First-principles data

r²SCAN predicts that AgBaF6 (R-3m, No. 166) has a magnetisation of 0.099 T and a spin polarisation at Fermi level of 100 %. r²SCAN predicts that MnRh3Ga2 (P-3m1) has a magnetisation of 0.67 T and a spin polarisation at Fermi level of 1 %. r²SCAN predicts that IrCr3N (Pm-3m, No. 221) has a magnetisation of 0.34 T and a spin polarisation at Fermi level of 8 %. r²SCAN predicts that Ag2Mg2F7 (Fd-3m) has a magnetisation of 0.086 T and a spin polarisation at Fermi level of -100 %.